Calculated properties

[HSE06] WAlSe4 (C2/m): volume = 21 Å³/atom
[PBEsol+SOC] Ga2AlPAs2 (P3m1, #156): hole mass (harmonic mean over directions) = 0.138 m_e
[SOGGA] HgZn4STe4 (R3m): volume = 27 Å³/atom
[MACE-MPA-0 (machine-learned potential)] Ca3La4O9 (R32, #155): volume = 18 Å³/atom
[HSE06] Rb2CaMgSb2 (P-4m2, #115): electron effective mass = 0.17 m_e
[PBEsol] BaSrLaTaO6 (R3, #146): longitudinal speed of sound in a polycrystal = 5.300 km/s, transverse speed of sound in a polycrystal = 2.695 km/s, elastic Debye temperature = 361.0 K
[r²SCAN] ScPdNi4 (F-43m), -3% uniaxial strain along [110]: lowest optical phonon at the zone centre (negative if imaginary) = 122.7 cm⁻¹
[PET-OMat-S (machine-learned potential)] CaCdGe (P4/nmm): elastic constant C44 = 26.81 GPa, Poisson's ratio (Hill average) = 0.257, longitudinal speed of sound in a polycrystal = 4.005 km/s, transverse speed of sound in a polycrystal = 2.291 km/s, elastic Debye temperature = 261.3 K
[r²SCAN] Cs2AuAs (Cmcm, #63), under an applied pressure of 8 GPa (remark: doubtful): static dielectric constant = 11
[RPA@r2SCAN] CrAlH6 (R-3): formation energy = 0.1 eV/atom
[RPA@r2SCAN] TaGe (P-6m2, #187): formation energy = -0.2 eV/atom
[PBEsol] SrZnP (C2/m, #12): lowest optical phonon at the zone centre (negative if imaginary) = 102.3 cm⁻¹
[PET-OMAD-S (machine-learned potential)] InAl5 (P4/mmm, #123) (remark: without LO-TO splitting): highest zone-center phonon = 291 cm-1
[vdW-DF3-opt1] Ca3SnSe4 (P4/mmm, #123): volume = 26 Å³/atom
[r²SCAN] Be2HgZnS4 (Cm, #8), at the lattice parameters of Be2HgZnSe4: lowest optical phonon at the zone centre (negative if imaginary) = 41.79 cm⁻¹
[PBEsol] Mg2ZnCd2S2Te3 (Cm, #8): calculated band gap = 0.7 eV